Computed values

[transition-state theory on r2SCAN+rVV10] Ru(0001) (clean surface), reaction [C5H6O2]H* + Ti(NMe2)4 → [C5H6O2]Ti(NMe2)3* + HNMe2 (Ti(NMe2)4 = tetrakis(dimethylamido)titanium) at a full inhibitor layer of acetylacetone (enol) (bound by Hacac → C5H7O2* + ½ H2; 2.5 per nm²), surface cell area 1.57 nm², p = 10 Pa (remark: not checked against measurements; with estimated vibrations): log10 of the site-normalized net reaction rate in s⁻¹ at 150 °C, with competing channels neglected = -1.4, log10 of the site-normalized net reaction rate in s⁻¹ at 250 °C, with competing channels neglected = -2.4, log10 of the site-normalized net reaction rate in s⁻¹ at 350 °C, with competing channels neglected = -3.1
[DFT-PBEsol] Rh (Fm-3m), Cu on Rh's site at the 1/2⟨110⟩ edge dislocation, Burgers vector 1/2⟨110⟩, line along ⟨112⟩, glide plane (111), one defect per 9.3 Å of line: dNN(Cu) in the bulk = 2.67 Å, Löwdin charge of Cu in the bulk = 0.55 e
[DFT-PBEsol] rutile TiO2 with 1 Sn for Ti in 8 formula units, (110) film at -2% biaxial strain, space group C2/m (remark: not checked against measurements): lowest Γ-point optical phonon frequency (24-atom cell, no LO-TO splitting) = 74 1/cm, maximum zone-center optical frequency ω_max for the 24-atom cell excluding LO-TO splitting = 823 1/cm
[scalar-relativistic Hartree-Fock] isolated Fe⁰–In⁰ atom pair, lowest-lying state found, measured from the free-atom dissociation limit (remark: not checked against measurements): interaction energy at a separation of 0.3 Å = 8119.8 eV, interaction energy at a separation of 0.35 Å = 5471.0 eV, interaction energy at a separation of 0.4 Å = 3817.3 eV, interaction energy at a separation of 0.45 Å = 2756.8 eV, interaction energy at a separation of 0.5 Å = 2021.0 eV, interaction energy at a separation of 0.6 Å = 1073.1 eV
[LDA on r2SCAN+rVV10 geometries] ferroelectric Pca2_1 Hf0.5Zr0.5O2(001) film sandwiched between Pt(110) electrodes under short-circuit conditions, 8 cation planes thick, ordered alloy, fcc Pt strained to fit the film, abrupt single-domain model, polarization counted from cubic fluorite, polarized from bottom to top, with one O vacancy in the outermost layer at the top interface, one per 79 Å², neutral cell (remark: not checked against measurements; the electrode is strained by up to 5.7%; an electrode reconstructed; includes a change in the film far from the defect): uncorrected energy cost of creating a vacancy, taking O2 at 0 K as the reference state = 3.08 eV
[rev-vdW-DF2] HfCp adsorbed on Si-terminated HfSi(210) (axes b < c < a): shortest Hf-Si distance (adsorbate Hf, surface Si) = 2.54 Å, minimum Hf-Hf bond length between adsorbate and surface = 3.14 Å, shortest C-Hf distance (adsorbate C, surface Hf) = 2.86 Å, longest Hf–C bond in the adsorbed species = 2.51 Å, maximum C-C bond length within the adsorbate = 1.43 Å
[r2SCAN+rVV10//rev-vdW-DF2] the reaction MoO(HCl)(NH2)Cl* → MoO(NH2)Cl* + HCl* on Mo/N-terminated β-Mo2N(001) (remark: this method puts whole depositions too far uphill): energy of reaction with all species adsorbed separately = -0.35 eV
[HISS] m-HfO2, Te_O center, 4-fold Hf-coordinated O site, mean distance 2.20 Å, total magnetic moment 1 μB for q = +5 and 0 μB for q = +4, metastable configuration for q = +4 (remark: it has rearranged away from the named sites; one charge is never the lowest (negative U); an unsure charge correction; such values missed their lab check): full width at half maximum of the emission band at 0 K for electron capture at charge +5 = 0.47 eV
[ωB97M-V//ωB97X-D3(BJ)] gas-phase dissociation RhCp(CO)(NCMe)⁺ → RhCp(NCMe) + CO⁺, NCMe: acetonitrile (remark: not checked against measurements): energy change on dissociation at 0 K = 10.18 eV
[LAK + Landauer transport] interstitial C at the asymmetric 35.4° grain boundary (1 -4 1)/(-11 -4 5) (Σ27) in bcc Mo, site ranked 50 of 67 from the most stable by a learned potential, 0.79 solute atoms per nm² (remark: the same calculation in r2SCAN missed its lab check on pure metals' clean boundaries): change in specific resistance relative to the clean grain boundary = 0.072 fΩ m², specific resistance (resistance × area) = 1.07 fΩ m², average electron reflection coefficient, incident from the (1 -4 1) grain = 56.1 %, average electron reflection coefficient, incident from the (-11 -4 5) grain = 55.2 %, areal Landauer conductance = 0.5212 ×10¹⁵ S/m²
[binary-encounter-Bethe (BEB) theory on Hartree-Fock orbitals with an ωB97M-V threshold] gaseous In(C5Me5), name: (pentamethylcyclopentadienyl)indium (remark: not checked against measurements): total ionization cross section at an incident electron energy of 8 eV = 0.368 Å², total ionization cross section at an incident electron energy of 10 eV = 2.12 Å², total ionization cross section at an incident electron energy of 12 eV = 3.68 Å², total ionization cross section at an incident electron energy of 15 eV = 6.12 Å², total ionization cross section at an incident electron energy of 20 eV = 12.0 Å², total ionization cross section at an incident electron energy of 30 eV = 20.5 Å²
[r2SCAN+rVV10] borophosphosilicate glass (BPSG) with 3 B and 2 P atoms per 14 Si atoms (Si28B6P4O75 cell), reaction P-O + HF → P-F + H-O of one molecule with one P-O bond, at one 1.57 Å bond picked for a low transition state and for a low product, with the attacked P bonded to 4 O, and the leaving O to 1 P and 1 Si at an angle of 151° to the bond (remark: this method missed its lab check on reaction energies; the glass is a bond-switching model): change in Gibbs free energy on reaction at 1 bar per gaseous species and 25 °C = -0.25 eV, change in Gibbs free energy on reaction at 1 bar per gaseous species and 400 °C = 0.32 eV, change in Gibbs free energy on reaction at 1 bar per gaseous species and 900 °C = 1.04 eV
[rev-vdW-DF2//r2SCAN+rVV10] amorphous SiO2 with 4.1 OH per nm², carrying the product of O-H* + RuCp2 → O-Ru(C5H5)* + CpH, H2 adsorbed, 1.45 nm² cell (remark: not checked against measurements; one patch of a glass that a learned potential made; the precursor's own reaction is doubtful; the slab has a lower form): molecular adsorption energy, E(surface + molecule) − E(surface) − E(molecule) = -0.32 eV
[r2SCAN+rVV10] P42/nmc-phase HfO2 whose cation sites are 3.12% Mg and whose O sites are 1.56% vacant, the vacancies compensating the dopant, εxx = εyy = +2% referred to the polar phase's (111) plane, this phase's own lowest-energy orientation, one SQS realization, Hf31MgO63 (remark: not checked against measurements; the tetragonal cell is distorted, and is tetragonal only on average): average ion-clamped dielectric constant ε∞ = 4.62
[RPBE//rev-vdW-DF2] surface step SiF3CH3(ads) → SiF2CH3(ads) + F(ads) on CsCl-structured RuSi(110) with mixed Ru/Si termination (remark: not checked against measurements): energy of reaction with all species adsorbed separately = 0.24 eV
[scalar-relativistic LDA] isolated Mg⁰–Fe⁰ atom pair, lowest state found, impact parameter b = 0, vs. Ecm (remark: not checked against measurements): apsis of the collision at 1 eV = 1.841 Å, apsis of the collision at 3 eV = 1.657 Å, apsis of the collision at 10 eV = 1.371 Å, apsis of the collision at 30 eV = 1.122 Å, apsis of the collision at 100 eV = 0.869 Å, apsis of the collision at 300 eV = 0.634 Å
[DFT-HSE06] γ-ZrH (P42/mmc), r2SCAN structure: average Fermi velocity = 5.31 ×10⁵ m/s
[DFT-HSE06] rutile (TiO2), Li_i center: shortest Li–O bond length, q = +1 = 1.78 Å, shortest Li–O bond length, q = 0 = 1.78 Å
[RPBE] Al, vacancy-mediated vanadium diffusion on the Al sublattice, path: the lowest for long-range travel (remark: the same calculation in PBEsol missed its lab check): migration volume (positive if pressure raises the barrier) = 6.5 Å^3, dE_m/dε for in-plane biaxial strain, (111) plane (ε > 0 in tension, min. over orientations) = -52 meV/%, highest slope of migration energy vs. tensile biaxial strain in the (111) plane among hop orientations = -14 meV/%, smallest signed change in migration barrier per unit tensile strain over all orientations, uniaxial stress along [100] = -72 meV/%, upper limit over orientations of the slope of hopping barrier versus tensile strain, uniaxial loading along [100] = 23 meV/%
[ωB97M-V/SMD//B3LYP-D4] TS1 structure for attack of HCl on Ga(OH)F(H2O)-OGa(OH)2(H2O) (a molecular model of Ga2O3) leading to Ga–O cleavage in water, 3 further explicit waters, etchant at 1 mol/L, its parts already together, a path on which the metal first binds the new group; at this point: Ga-Cl forms: Wiberg bond order between the central Ga and the leaving O = 0.49, IAO partial charge of the central Ga = 1.41 e, intrinsic atomic orbital (IAO) charge of the departing oxygen = -0.82 e, Wiberg bond index of the forming Ga–Cl bond = 0.17
[DFT-PBEsol] wurtzite GaN alloyed with Be and Ti at 16.7% and 16.7% of the cation sites, respectively, cell and ions relaxed to zero stress, one Ga32Be8Ti8N48 SQS cell, single ferroelectric domain (remark: not checked against measurements): stiffness coefficient C11 = 312 GPa, stiffness coefficient C12 = 130 GPa, stiffness coefficient C13 = 109 GPa, stiffness coefficient C33 = 299 GPa, stiffness coefficient C44 = 84 GPa
[DFT-r2SCAN] an extra Mo atom in borosilicate glass with four B to 15 Si, charge 0, mean over cells' lowest sites (remark: not checked against measurements; the glass is a bond-switching model): solution energy relative to bulk Mo = 5.00 eV, solution energy relative to an isolated Mo atom = -0.62 eV
[r2SCAN with half a core hole] a-InGaZnO (In:Ga:Zn = 1:1:2), O atom (neighbours Zn at 1.91 Å (which has 4 O), In at 2.05 Å (5 O), In at 2.26 Å (6 O)), pristine, quenched model 1, 1 eV broadening, energies calibrated against the measured ZnO peak (remark: such values missed their lab check; a learned potential made the glass): 5th peak energy in O K-XANES (of 5 peaks) = 546.7 eV
[HSE06 ΔSCF] non-crystalline Al2O3 layer over a non-crystalline SiO2 underlayer, Al atom (bonded to 3 O at 1.79 to 1.88 Å and 1 Al at 2.60 Å; 1.5 Å from the defect's centre; 4.3 Å into the amorphous Al2O3 from the interface) at an O vacancy (charge -2; 4.4 Å into the amorphous Al2O3 from the interface) in a stack (remark: atoms' shifts narrowly missed their lab check; one small model of the interface; includes a wider rearrangement of the stack; the frozen core made Al's shifts 12% off in test molecules): Al 2p BE shift (reference: mean peak position inside the amorphous Al2O3, defect absent) = -2.04 eV